DFT results

Cd2HgZnSe4 (Amm2), neutral Cd vacancy, 32-atom cell; DFT (r2SCAN); mean outward shift of the defect site's first shell of neighbours -0.198 Å; largest shift of a host atom 0.369 Å
Lu2AlNbO7 (Cm); DFT (r2SCAN); calculated widest gap near the Fermi level 4.526 eV; calculated gap between filled and empty levels 4.526 eV